Computed values

We ran r2SCAN+U on barium iron oxide (Ba₄Fe₆O₁₃) (space group I4̄3m) and found that its V/N is 19.4 Å^3/atom.

When Li₂TlBi intermetallic (space group P6₃/mmc) is calculated with HSE06 with spin-orbit coupling, the HSE06 separation of the Weyl nodes closest to the Fermi level is 0.00 Å⁻¹ and the log10 of the conduction electron concentration in cm⁻³ at 300 K (HSE06) is 19.8.

We ran r2SCAN on the (110) surface of Na2WS4 (space group Fd-3m) and found that its surface energy is 0.29 J/m^2.

When yttrium chromium molybdenum nitride (YCrMoN₄) (space group Cmcm) is calculated with r2SCAN, the density is 5.20 g/cm^3, the E_compound − E_competing phases is 247 meV per atom, the E_coh is 5.42 eV/atom and the Fermi-level density of states is 0.23 per eV per atom.

We ran r2SCAN+rVV10 on hafnium tin oxide (HfSn₂O₄) (space group P4₂/mbc) and found that its density is 6.73 g/cm^3 and its E_coh is 5.97 eV/atom.

When ordered CrSeI₀.₅Br₀.₅ (space group Imm2) is calculated with r2SCAN+rVV10, the bulk modulus is 34 GPa.

We ran r2SCAN+rVV10 on FeGeTe3 (space group P21/m) and found that its V/N is 25.8 Å^3/atom.

When Mn₂CrSbS₆ (space group C2/m) is calculated with r2SCAN+rVV10, the V/N is 19.9 Å^3/atom.

We ran r2SCAN+rVV10 on Cu₂PO₄ (space group C2/c) and found that its magnetic moment is 0.00 Bohr magnetons per atom.

When manganese aluminum silicide (Mn₅Al₂Si₃) (space group P2₁) is calculated with r2SCAN, the maximum local magnetic moment is 2.73 μB, the saturation magnetic polarisation J_s is 1.12 T, the absolute value of the spin polarization at E_F is 71 % and the energy by which FM order is favored over the best competing order is 30 meV per magnetic atom.

When cobalt palladium boride (Co₇Pd₂B) (space group Cmcm) is calculated with r2SCAN, the magnetic moment is 1.32 Bohr magnetons per atom.

When Cu5AlO3S (space group P-3m1) is calculated with r2SCAN+rVV10, the computed minimum direct band gap is 0.16 eV.